{"formula": "C26H20O4", "sg": "#2", "xc": "r2SCAN+rVV10 shifted to the HSE06 gap", "optical absorption edge at 1 μm⁻¹ (direct transitions only) [eV]": 4.99, "calculated onset–gap separation (E_onset − E_gap) [eV]": 0.07, "optical absorption edge at 10 μm⁻¹ (direct transitions only) [eV]": 5.23, "direct optical absorption coefficient α at λ = 589 nm [per μm]": 0.00, "ideal solar cell efficiency for a 0.5 μm thick absorber with direct absorption only [%]": 0.0}
{"formula": "Ni3(BO3)2", "sg": "Pnnm", "xc": "r2SCAN+U shifted to the HSE06 gap", "optical absorption edge at 1 μm⁻¹ (direct transitions only) [eV]": 5.02, "calculated onset–gap separation (E_onset − E_gap) [eV]": 0.12, "optical absorption edge at 10 μm⁻¹ (direct transitions only) [eV]": 5.45, "direct optical absorption coefficient α at λ = 589 nm [per μm]": 0.00, "ideal solar cell efficiency for a 0.5 μm thick absorber with direct absorption only [%]": 0.0}
{"formula": "β-Hf2O9P2", "xc": "r2SCAN shifted to the HSE06 gap", "optical absorption edge at 1 μm⁻¹ (direct transitions only) [eV]": 6.89, "calculated onset–gap separation (E_onset − E_gap) [eV]": 0.16, "optical absorption edge at 10 μm⁻¹ (direct transitions only) [eV]": 7.05, "direct optical absorption coefficient α at λ = 589 nm [per μm]": 0.00, "ideal solar cell efficiency for a 0.5 μm thick absorber with direct absorption only [%]": 0.0}
{"formula": "MgSrGe2O6", "sg": "#15", "xc": "r2SCAN shifted to the HSE06 gap", "optical absorption edge at 1 μm⁻¹ (direct transitions only) [eV]": 5.32, "calculated onset–gap separation (E_onset − E_gap) [eV]": 0.11, "optical absorption edge at 10 μm⁻¹ (direct transitions only) [eV]": 6.18, "direct optical absorption coefficient α at λ = 589 nm [per μm]": 0.00, "ideal solar cell efficiency for a 0.5 μm thick absorber with direct absorption only [%]": 0.0}
{"formula": "K3La2AcSe6", "sg": "C2/m", "xc": "r2SCAN+rVV10 shifted to the HSE06 gap", "optical absorption edge at 1 μm⁻¹ (direct transitions only) [eV]": 3.41, "calculated onset–gap separation (E_onset − E_gap) [eV]": 0.33, "optical absorption edge at 10 μm⁻¹ (direct transitions only) [eV]": 3.53, "direct optical absorption coefficient α at λ = 589 nm [per μm]": 0.00, "ideal solar cell efficiency for a 0.5 μm thick absorber with direct absorption only [%]": 1.5}
{"formula": "Ge2S3Br2", "sg": "P-1", "xc": "r2SCAN+rVV10 shifted to the HSE06 gap", "optical absorption edge at 1 μm⁻¹ (direct transitions only) [eV]": 3.79, "calculated onset–gap separation (E_onset − E_gap) [eV]": 0.19, "optical absorption edge at 10 μm⁻¹ (direct transitions only) [eV]": 4.48, "direct optical absorption coefficient α at λ = 589 nm [per μm]": 0.00, "ideal solar cell efficiency for a 0.5 μm thick absorber with direct absorption only [%]": 0.3}
{"formula": "CdCl2·H2O", "sg": "Cmcm", "xc": "r2SCAN+rVV10 shifted to the HSE06 gap", "optical absorption edge at 1 μm⁻¹ (direct transitions only) [eV]": 5.16, "calculated onset–gap separation (E_onset − E_gap) [eV]": 0.65, "optical absorption edge at 10 μm⁻¹ (direct transitions only) [eV]": 5.82, "direct optical absorption coefficient α at λ = 589 nm [per μm]": 0.00, "ideal solar cell efficiency for a 0.5 μm thick absorber with direct absorption only [%]": 0.0}
{"formula": "NaAl2O6P", "sg": "#15", "xc": "r2SCAN shifted to the HSE06 gap", "optical absorption edge at 1 μm⁻¹ (direct transitions only) [eV]": 6.61, "calculated onset–gap separation (E_onset − E_gap) [eV]": 0.18, "optical absorption edge at 10 μm⁻¹ (direct transitions only) [eV]": 8.63, "direct optical absorption coefficient α at λ = 589 nm [per μm]": 0.00, "ideal solar cell efficiency for a 0.5 μm thick absorber with direct absorption only [%]": 0.0}